DFT results

[DD-RSH-CAM with spin-orbit coupling] cubic perovskite BaO3Sn: calculated E_g^dir − E_g (DD-RSH-CAM) = 0.33 eV
[DD-RSH-CAM with spin-orbit coupling] Tl2In2SeS3 in C2/c: calculated E_g^dir − E_g (DD-RSH-CAM) = 0.00 eV
[DD-RSH-CAM] Li3O4V in #121: calculated E_g^dir − E_g (DD-RSH-CAM) = 0.05 eV
[DD-RSH-CAM with spin-orbit coupling] O6ScTaYb2 in #146: calculated E_g^dir − E_g (DD-RSH-CAM) = 0.01 eV